First-principles data

- gas-phase reaction CdCl → Cd + Cl: a collision-limit estimate on CCSD(T)//PBE0-D3(BJ) (remark: not checked against measurements) common logarithm of an upper bound on the high-pressure-limit rate constant in s⁻¹ at 200 °C -5.0, common logarithm of an upper bound on the high-pressure-limit rate constant in s⁻¹ at 300 °C -1.7, common logarithm of an upper bound on the high-pressure-limit rate constant in s⁻¹ at 400 °C 0.7